{"formula": "RuNi₃Si₈", "sg": "P4/mmm", "xc": "SevenNet-l3i5 (machine-learned potential)", "shear modulus (Hill average) [GPa]": 25.34, "Young's modulus (Hill average) [GPa]": 72.50, "elastic constant C11 [GPa]": 206.7, "elastic constant C12 [GPa]": 142.5, "elastic constant C13 [GPa]": 168.8, "elastic constant C33 [GPa]": 203.3}